{"formula": "MgGeN₂", "sg": "I-42d", "case": "sulfur-on-nitrogen substitution (S_N), 1/20 substitution", "xc": "PET-OMat-S (machine-learned potential)", "ΔE_sub [eV]": 0.92}
{"formula": "PbFe₂Mn₄Si", "sg": "P-4m2", "xc": "r2SCAN", "electronic DOS in a window of about ±0.4 eV centered on the Fermi energy [states/eV per atom]": 0.711, "spin polarization near E_F [%]": -11.88, "largest local spin magnetic moment μ_spin [μ_B]": 3.217}